Computed values

formula  theory  remark  on-terrace surface-diffusion hopping rate per path at 25 °C [s⁻¹]  on-terrace surface-diffusion hopping rate per path at 100 °C [s⁻¹]  on-terrace surface-diffusion hopping rate per path at 250 °C [s⁻¹]  on-terrace surface-diffusion hopping rate per path at 400 °C [s⁻¹]
stepped Pt(100) surface with a single Ru adatom at a close-packed step  transition-state theory on r2SCAN+rVV10  this method missed its lab check on barriers  4.8e-10  1.2e-05  1.2  690